Simulation summary

Calculations on an O atom (bonded to 1 In, 1 Ga and 1 Zn at 1.89 to 2.08 Å) in amorphous In-Ga-Zn oxide (In:Ga:Zn = 2:3:1) (defect-free, quenched sample 2) with HSE06 on r2SCAN geometries (remark: such values missed their lab check; a learned potential made the glass) yield a quadrupole coupling C_Q of ¹⁷O of 5.66 MHz.
With LAK on r2SCAN geometries, we obtain for an O atom (bonded to 1 In, 1 Ga and 1 Zn; 2.62 Å from the defect) at an O vacancy (charge 0; the missing O was bonded to 2 In, 1 Ga and 1 Zn; nearest metals Ga at 1.6 Å, In at 1.9 Å, Zn at 2.0 Å, In at 2.3 Å and In at 3.6 Å) in amorphous InGaZnO$_{4}$ quenched at 270 K/ps (remark: such values missed their lab check; a learned potential made the glass) a quadrupole coupling C_Q of ¹⁷O of 4.42 MHz.
With r2SCAN meta-GGA, we obtain for an O atom (bonded to 2 Ga and 1 Zn at 1.82 to 2.02 Å) in amorphous In-Ga-Zn oxide (In:Ga:Zn = 1:3:6) (defect-free, quenched sample 1) (remark: such values missed their lab check; a learned potential made the glass) a quadrupole coupling C_Q of ¹⁷O of 4.89 MHz and a field-gradient asymmetry η of 0.67.
Calculations on an O atom (bonded to 5 In; to 4 In without the defect; 3.66 Å from the defect) at interstitial H (charge +1; as a hydroxyl; nearest metals In at 2.5 Å, In at 2.6 Å, In at 2.7 Å, In at 2.7 Å and In at 2.7 Å) in amorphous In$_{2}$O$_{3}$ (a-In$_{2}$O$_{3}$) with HSE06 on r2SCAN geometries (remark: such values missed their lab check; a learned potential made the glass) yield a quadrupole coupling C_Q of ¹⁷O of -1.67 MHz.
With r2SCAN meta-GGA, we obtain for an O atom (of a hydroxyl; neighbours In at 2.25 Å (which has 6 O), Ga at 2.28 Å (5 O), In at 2.29 Å (4 O); H at 1.003 Å; 1.0 Å from the defect) at interstitial H (charge -1; as a hydroxyl; nearest metals In at 2.6 Å, In at 2.6 Å, In at 2.7 Å, Ga at 2.8 Å and Ga at 2.9 Å) in amorphous In-Ga-O with In:Ga = 3:1 (remark: such values missed their lab check; a learned potential made the glass; it may ionize in a larger cell; metals trap two of the electrons, and in HSE06 such forms are almost never as stable as charge +1) a quadrupole coupling C_Q of ¹⁷O of 4.63 MHz and a field-gradient asymmetry η of 0.72.
With r2SCAN meta-GGA, we obtain for an O atom (bonded to 4 Zn; 2.21 Å from the defect) at an O vacancy holding two H (charge +2; as one H on metal and a hydroxyl; the missing O was bonded to 1 In and 3 Zn; nearest metals Zn at 1.9 Å, Zn at 2.2 Å, In at 2.3 Å, Zn at 2.8 Å and Zn at 3.1 Å) in amorphous In-Zn-O with In:Zn = 1:5 (remark: such values missed their lab check; a learned potential made the glass) a quadrupole coupling C_Q of ¹⁷O of 3.11 MHz and a field-gradient asymmetry η of 0.75.
With LAK on r2SCAN geometries, we obtain for an O atom (bonded to 1 In, 1 Ga and 1 Zn; 3.59 Å from the defect) at an O vacancy holding two H (charge +2; as one H on metal and a hydroxyl; the missing O was bonded to 4 In; nearest metals In at 2.0 Å, In at 2.3 Å, In at 2.4 Å, In at 2.7 Å and In at 3.6 Å) in non-crystalline In–Ga–Zn oxide with [In]:[Ga]:[Zn] = 2:1:1 (remark: such values missed their lab check; a learned potential made the glass) a quadrupole coupling C_Q of ¹⁷O of 5.26 MHz.
Calculations on an O atom (bonded to 3 In and 1 Ga; 2.91 Å from the defect) at interstitial H (charge -1; as a hydroxyl; nearest metals In at 2.4 Å, In at 2.5 Å, In at 2.9 Å, Ga at 2.9 Å and Ga at 3.3 Å) in non-crystalline In–Ga–Zn oxide with [In]:[Ga]:[Zn] = 3:1:1 with r2SCAN meta-GGA (remark: such values missed their lab check; a learned potential made the glass; metals trap two of the electrons, and in HSE06 such forms are almost never as stable as charge +1) yield a quadrupole coupling C_Q of ¹⁷O of -3.22 MHz and a field-gradient asymmetry η of 0.88.
With LAK on r2SCAN geometries, we obtain for an O atom (bonded to 3 In and 1 Ga; 2.88 Å from the defect) at interstitial H (charge -1; as H on metal; nearest metals In at 1.8 Å, In at 2.0 Å, In at 2.9 Å, In at 3.0 Å and Ga at 3.0 Å) in amorphous In-Ga-Zn oxide (In:Ga:Zn = 4:1:1) (remark: such values missed their lab check; a learned potential made the glass; usually not the lowest form at this charge) a quadrupole coupling C_Q of ¹⁷O of 2.62 MHz.
With HSE06 on r2SCAN geometries, we obtain for an O atom (bonded to 3 In; to 4 In without the defect; 2.26 Å from the defect) at an O vacancy (charge +2; the missing O was bonded to 2 In, 1 Ga and 1 Zn; nearest metals In at 2.0 Å, Zn at 2.3 Å, Ga at 2.3 Å, In at 2.7 Å and In at 3.4 Å) in non-crystalline In–Ga–Zn oxide with [In]:[Ga]:[Zn] = 4:2:3 (remark: such values missed their lab check; a learned potential made the glass; the structure isn't a minimum in HSE06) a quadrupole coupling C_Q of ¹⁷O of 4.88 MHz.
Calculations on an O atom (neighbours Ga at 1.92 Å (which has 5 O), In at 2.25 Å (5 O), In at 2.27 Å (5 O), In at 2.43 Å (6 O), In at 2.51 Å (6 O); 2.55 Å from the defect) at interstitial H (charge -1; as H on metal; nearest metals In at 2.1 Å, In at 2.2 Å, In at 2.2 Å, In at 2.9 Å and Zn at 2.9 Å) in non-crystalline In–Ga–Zn oxide with [In]:[Ga]:[Zn] = 5:1:6 with LAK on r2SCAN geometries (remark: such values missed their lab check; a learned potential made the glass; usually not the lowest form at this charge; the sign means little, as η is near 1) yield a quadrupole coupling C_Q of ¹⁷O of 1.91 MHz and a field-gradient asymmetry η of 0.95.
With r2SCAN with semicore states, we obtain for an O atom (bonded to 1 In, 1 Ga and 1 Zn at 1.83 to 2.04 Å) in non-crystalline In–Ga–Zn oxide with [In]:[Ga]:[Zn] = 3:1:2 (pristine, quenched model 5) (remark: such values missed their lab check; a learned potential made the glass) a quadrupole coupling C_Q of ¹⁷O of 3.96 MHz.
Calculations on an O atom (bonded to 1 In and 3 Zn at 1.95 to 2.11 Å) in non-crystalline In–Ga–Zn oxide with [In]:[Ga]:[Zn] = 1:1:2 (pristine, quenched model 4) with LAK on r2SCAN geometries (remark: such values missed their lab check; a learned potential made the glass) yield a quadrupole coupling C_Q of ¹⁷O of -2.71 MHz.
With r2SCAN meta-GGA, we obtain for an O atom (bonded to 2 In and 1 Zn at 1.91 to 2.22 Å) in non-crystalline In–Ga–Zn oxide with [In]:[Ga]:[Zn] = 2:1:2 (pristine, quenched model 1) (remark: such values missed their lab check; a learned potential made the glass) a quadrupole coupling C_Q of ¹⁷O of 3.12 MHz and a field-gradient asymmetry η of 0.64.
Calculations on an O atom (bonded to 2 Ga and 1 Zn; to 2 Ga and 2 Zn without the defect; 2.93 Å from the defect) at an O vacancy holding two H (charge 0; as two H on metals; the missing O was bonded to 2 Ga and 1 Zn; nearest metals Ga at 1.8 Å, Zn at 2.0 Å, Zn at 2.5 Å, Zn at 2.6 Å and Zn at 3.5 Å) in amorphous Ga-Zn-O with Ga:Zn = 1:2 with HSE06 on r2SCAN geometries (remark: such values missed their lab check; a learned potential made the glass; includes a lasting rearrangement of the glass) yield a quadrupole coupling C_Q of ¹⁷O of 4.48 MHz.
With r2SCAN with semicore states, we obtain for an O atom (bonded to 2 In and 2 Zn at 1.95 to 2.24 Å) in amorphous In-Zn-O with In:Zn = 1:3 (pristine, quenched model 4) (remark: such values missed their lab check; a learned potential made the glass) a quadrupole coupling C_Q of ¹⁷O of -1.58 MHz.
With r2SCAN meta-GGA, we obtain for an O atom (bonded to 3 In; 1.78 Å from the defect) at interstitial H (charge -1; as a hydroxyl; nearest metals Zn at 2.3 Å, Zn at 2.6 Å, Zn at 2.6 Å, In at 2.7 Å and Ga at 3.0 Å) in non-crystalline In–Ga–Zn oxide with [In]:[Ga]:[Zn] = 5:1:3 (remark: such values missed their lab check; a learned potential made the glass; it may ionize in a larger cell; metals trap two of the electrons, and in HSE06 such forms are almost never as stable as charge +1; the sign means little, as η is near 1) a quadrupole coupling C_Q of ¹⁷O of 3.82 MHz and a field-gradient asymmetry η of 0.97.
Calculations on an O atom (bonded to 2 In and 1 Zn; 3.28 Å from the defect) at an O vacancy holding two H (charge +2; as one H on metal and a hydroxyl; the missing O was bonded to 3 In and 1 Zn; nearest metals Zn at 1.9 Å, In at 2.2 Å, In at 2.2 Å, In at 2.7 Å and Zn at 3.3 Å) in amorphous In-Zn oxide (In:Zn = 1:1) with r2SCAN meta-GGA (remark: such values missed their lab check; a learned potential made the glass; the structure isn't a minimum in HSE06) yield a quadrupole coupling C_Q of ¹⁷O of 4.32 MHz and a field-gradient asymmetry η of 0.47.
With r2SCAN meta-GGA, we obtain for an O atom (of a hydroxyl; neighbours Zn at 2.03 Å (which has 4 O), In at 2.20 Å (6 O); H at 0.985 Å; 0.99 Å from the defect) at interstitial H (charge -1; as a hydroxyl; nearest metals Zn at 2.4 Å, In at 2.4 Å, In at 2.8 Å, Zn at 3.0 Å and In at 3.0 Å) in amorphous In-Zn oxide (In:Zn = 1:2) (remark: such values missed their lab check; a learned potential made the glass; it may ionize in a larger cell; metals trap two of the electrons, and in HSE06 such forms are almost never as stable as charge +1; the sign means little, as η is near 1) a quadrupole coupling C_Q of ¹⁷O of 5.83 MHz and a field-gradient asymmetry η of 0.93.
With r2SCAN meta-GGA, we obtain for an O atom (bonded to 2 Ga and 1 Zn; 2.48 Å from the defect) at interstitial H (charge -1; as H on metal; nearest metals Ga at 1.5 Å, Ga at 2.3 Å, Zn at 2.5 Å, Zn at 3.0 Å and Ga at 3.1 Å) in non-crystalline In–Ga–Zn oxide with [In]:[Ga]:[Zn] = 1:1:4 (remark: such values missed their lab check; a learned potential made the glass; usually not the lowest form at this charge) a quadrupole coupling C_Q of ¹⁷O of 6.15 MHz and a field-gradient asymmetry η of 0.24.
Calculations on an O atom (bonded to 3 Ga; 2.42 Å from the defect) at interstitial H (charge -1; as H on metal; nearest metals Ga at 1.7 Å, Ga at 1.8 Å, Ga at 2.3 Å, Ga at 2.8 Å and In at 3.3 Å) in amorphous In-Ga-O with In:Ga = 1:5 with HSE06 on r2SCAN geometries (remark: such values missed their lab check; a learned potential made the glass; usually not the lowest form at this charge) yield a quadrupole coupling C_Q of ¹⁷O of 5.47 MHz.
With r2SCAN meta-GGA, we obtain for an O atom (bonded to 2 In and 2 Zn at 2.01 to 2.32 Å) in amorphous In-Zn oxide (In:Zn = 2:1) (defect-free, quenched sample 1) (remark: such values missed their lab check; a learned potential made the glass) a quadrupole coupling C_Q of ¹⁷O of 2.63 MHz and a field-gradient asymmetry η of 0.61.
Calculations on an O atom (bonded to 3 Ga; 3.27 Å from the defect) at an O vacancy holding one H (charge -1; as H on metal; the missing O was bonded to 1 In and 2 Ga; nearest metals Ga at 1.7 Å, In at 1.8 Å, Ga at 2.3 Å, Ga at 3.2 Å and Ga at 3.3 Å) in non-crystalline In–Ga–Zn oxide with [In]:[Ga]:[Zn] = 1:4:1 with LAK on r2SCAN geometries (remark: such values missed their lab check; a learned potential made the glass; metals trap two of the electrons, and in HSE06 such forms are almost never as stable as charge +1) yield a quadrupole coupling C_Q of ¹⁷O of 4.32 MHz.
Calculations on an O atom (bonded to 2 In and 2 Ga at 1.91 to 2.16 Å) in amorphous In-Ga-O with In:Ga = 1:1 (pristine, quenched model 3) with LAK on r2SCAN geometries (remark: such values missed their lab check; a learned potential made the glass) yield a quadrupole coupling C_Q of ¹⁷O of 2.36 MHz.
With r2SCAN meta-GGA, we obtain for an O atom (bonded to 3 Ga at 1.84 to 1.91 Å) in amorphous Ga$_{2}$O$_{3}$ (a-Ga$_{2}$O$_{3}$) (pristine, quenched model 4) (remark: such values missed their lab check; a learned potential made the glass) a quadrupole coupling C_Q of ¹⁷O of 7.18 MHz and a field-gradient asymmetry η of 0.08.